First-principles data

| Crystal | Symmetry | Case | Theory | Remark | Result |
|---|---|---|---|---|---|
| ZrNb3Al2C2 | P3m1 | (11-20) surface, 6.3 Å film | HSE | - | theoretical bandgap energy 0.00 eV |
| orthorhombic Cs2PdTe2(100) slab | Immm | film 8.1 angstroms in thickness | rMS-RPBEl | doubtful: it includes the strain energy of another functional's geometry | surface energy γ 0.34 J m⁻² |
| cubic TaCoNiAl(110) slab | F-43m | film 8.3 angstroms in thickness | EAM (force field) | - | surface energy γ 1.62 J m⁻² |
| tetragonal TiTa2Ge2 | P4/mbm | - | PET-MAD-S 1.6 (machine-learned potential) | - | elastic modulus C44 104.3 GPa; ν_VRH 0.242; polycrystalline P-wave velocity 5.029 km/s; vt (polycrystal) 2.935 km/s; θD^el 382.8 K |
| tetragonal Hg5SeTe4 | I-4 | - | Stillinger-Weber (force field) | without LO-TO splitting | highest Γ-point phonon frequency 200 1/cm |
| monoclinic Cd4HgTeSSe3 | Pm | - | r²SCAN | - | reciprocal of the direction-averaged inverse hole effective mass 0.159 m_0; mixing enthalpy with respect to R3m Cd4HgS2Se3 and R3m Cd4HgTe2Se3 0.066 meV per atom |
| tetragonal MgCu2Zn4 | I4/mmm | - | r2SCAN+D3(BJ)-ATM | - | density of states within about 0.4 eV of the Fermi energy 0.281 states/eV per atom |
| monoclinic ZrSe3 (zirconium triselenide) | P21/m | Li at the Se position (site 2 of 3), 1 in every 24 substituted | rVV10 | doubtful | substitutional energy -1.32 eV |